- Na2SnGeO5 (P4/nmm, tetragonal): r²SCAN electron eff. mass (ab plane) 0.32 m₀, electron effective mass along c 0.39 m₀
- Lu2MoO6 (C2/c, monoclinic): r²SCAN m_e* at 2° from c 3.1 m₀
- UBr3F (C2/m): r2SCAN+rVV10 m_e* at 5° from c 8.1 m₀, electron effective mass along [010] 9.7 m₀, electron effective mass at 5° from the normal to the bc plane 38 m₀
- Tb7RhBr12 (R-3, rhombohedral): r2SCAN+rVV10 electron eff. mass (ab plane) 4.4 m₀, electron effective mass along c 1.8 m₀
- TlCoInCl6 (C2, monoclinic): r2SCAN+U+rVV10 electron effective mass along [010] 11 m₀, electron effective mass at 17° from the normal to the bc plane 28 m₀
- Na3DyTm2Te6 (C2/m, monoclinic): r2SCAN+rVV10 electron effective mass along [100] 0.39 m₀, electron effective mass along [010] 0.39 m₀, conduction-band effective mass normal to the (001) plane 0.64 m₀
- CaSe (R3m, rhombohedral): r2SCAN+rVV10 electron eff. mass (ab plane) 0.48 m₀, electron effective mass along c 1.1 m₀
- ordered Bi2Te1.5S1.5 (R3m, rhombohedral): r2SCAN+rVV10 electron eff. mass (ab plane) 0.27 m₀, electron effective mass along c 1.4 m₀
- BaTi6O11 (Cmc21): r2SCAN+U electron effective mass along [010] 1.2 m₀, electron effective mass along [100] 4.3 m₀, electron effective mass along c 31 m₀
- CuMoO3F2 (P21/m): r²SCAN electron effective mass along [100] 9.9 m₀, electron effective mass along [010] 12 m₀
- Rb2Mn3O4 (C2/c, monoclinic): r2SCAN+U electron effective mass along an axis tilted 16 degrees from [10−1] 0.40 m₀, electron effective mass along [010] 0.42 m₀, electron effective mass along an axis tilted 33 degrees from [101] 0.43 m₀
- BaZnOSe (P63mc, hexagonal): r²SCAN electron eff. mass (ab plane) 0.18 m₀, electron effective mass along c 0.69 m₀
- ordered W0.5Mo0.5Te0.5Se1.5 (P-6m2, hexagonal): r2SCAN+rVV10 electron eff. mass (ab plane) 0.51 m₀
- TlBi2Cl7 (P-1, triclinic): r2SCAN+rVV10 electron effective mass along an axis tilted 20 degrees from [1−1−1] 0.71 m₀, electron effective mass along an axis tilted 21 degrees from [110] 1.6 m₀, electron effective mass along an axis tilted 15 degrees from [1−11] 4.9 m₀
- Na4Zr5O12 (P-3m1, trigonal): r²SCAN electron eff. mass (ab plane) 0.68 m₀, electron effective mass along c 1.3 m₀
- GdVO2(SeO3)2 (P21/m, monoclinic): r²SCAN electron effective mass along [010] 0.92 m₀
- Rb4UBr7 (C2/m, monoclinic): r2SCAN+U electron effective mass along [010] 0.67 m₀
- AgW2O2F9 (P2/c, monoclinic): r2SCAN+rVV10 electron effective mass along [010] 6.0 m₀, electron effective mass along an axis tilted 19 degrees from [10−1] 14 m₀
- C6H5N2NaO6 (C2, monoclinic): r2SCAN+rVV10 m_e* at 8° from c 12 m₀, electron effective mass at 8° from the normal to the bc plane 15 m₀, electron effective mass along [010] 34 m₀
- Li3Cu3MnO8 (R-3m, rhombohedral): r²SCAN electron eff. mass (ab plane) 0.97 m₀, electron effective mass along c 31 m₀
- CsCuTe (C2/m, monoclinic): r2SCAN+rVV10 electron effective mass along [010] 0.35 m₀, electron effective mass at 21° from c* 0.41 m₀, m_e* along [10−1] 0.82 m₀
- Ba2PdH4 (Pnma, orthorhombic): r²SCAN electron effective mass along [100] 0.73 m₀, electron effective mass along c 0.91 m₀, electron effective mass along [010] 1.4 m₀
- ordered RbBr0.4Cl0.6 (C2/m, monoclinic): r2SCAN+rVV10 electron effective mass along a direction 14° from [100] 0.46 m₀, electron mass transverse to that direction 0.42 m₀
- CsF2 (I4/mmm): r²SCAN electron eff. mass (ab plane) 49 m₀, electron effective mass along c 16 m₀